Computed values

Within r²SCAN, an Al_Si substitutional defect at the Σ5 (310)[001] symmetric tilt GB in NiSi₂ (fluorite) (most stable site, one solute atom per 0.92 nm²) is found to have a shortest Al-Ni distance from the solute of 2.45 Å, a shortest Al-Si distance from the solute of 2.64 Å, a Bader charge of the Al solute of 2.03 e and a Voronoi volume of the Al solute of 16.5 Å³.